DFT results

[r²SCAN+rVV10] AcTeF in #187: CBM effective mass = 0.32 m_0
[r²SCAN+U] Ti2Cr2O7 in #12: CBM effective mass = 2.20 m_0